Within DFT-PBEsol, interstitial F at the Σ7 (321)[-111] symmetric tilt grain boundary in CsCl-type NiAl (1 solute atom per 0.92 nm²) (remark: not checked against measurements) is found to have an E_seg,min (bulk interstitial reference in NiAl, negative = bound) of -1.76 eV. Within DFT-r2SCAN, interstitial N at the coincidence interface of NiAl(110) with Ta-terminated WC-type TaN(0001) (one solute atom per 1.51 nm², matched at 13:20 surface cells, rotated by 16.1°, TaN strained by 1.5% and -0.6%) (remark: not checked against measurements; an idealized interface, with no sites tried inside the TaN) is found to have an E_seg,min (bulk interstitial reference in NiAl, negative = bound) of -2.81 eV. Within RPBE, interstitial B at the coincidence interface of NiAl(110) with Si-terminated 3C-SiC(111) (one solute atom per 1.16 nm², matched at 10:14 surface cells, rotated by 10.9°, SiC strained by 1.4% and -0.6%) (remark: not checked against measurements; an idealized interface, with no sites tried inside the SiC) is found to have an E_seg,min (bulk interstitial reference in NiAl, negative = bound) of -2.50 eV. Within RPBE, interstitial N at the coincidence interface of NiAl(110) with O-terminated α-quartz SiO2(0001) (one solute atom per 1.74 nm², with SiO2 strained 2.9% and 0.8% to fit a 15:8 surface-cell match at 30° rotation) (remark: not checked against measurements; an idealized interface, with no sites tried inside the SiO2; the partner has distorted) is found to have an E_seg,min (bulk interstitial reference in NiAl, negative = bound) of -2.41 eV. interstitial C at the coincidence interface of NiAl(110) with bcc Ta(110) (area per solute 0.70 nm², surface cell ratio 2:3, relative rotation 0°, residual Ta strain 0.1% / 0.1%) was studied in DFT-r2SCAN (remark: not checked against measurements; an idealized interface, with no sites tried inside the Ta), where its E_seg,min (bulk interstitial reference in NiAl, negative = bound) equals -3.68 eV. carbon incorporated interstitially at the coincidence phase boundary between (110)-oriented NiAl and (0001)-oriented ruthenium (area per solute 0.93 nm², surface cell ratio 8:15, relative rotation 30°, residual Ru strain -0.2% / -2.2%) was studied in RPBE (remark: not checked against measurements; an idealized interface, with no sites tried inside the Ru), where its E_seg,min (bulk interstitial reference in NiAl, negative = bound) equals -2.21 eV. interstitial N at the coincidence interface of NiAl(110) with two sheets of graphene (1 solute atom/1.04 nm², supercell matching 9:20 surface cells, rotation θ = 30°, ε(graphene) = 0.8%, -1.2%) was studied in r²SCAN+rVV10 (remark: not checked against measurements; an idealized interface, with no sites tried inside the graphene), where its E_seg,min (bulk interstitial reference in NiAl, negative = bound) equals -1.82 eV.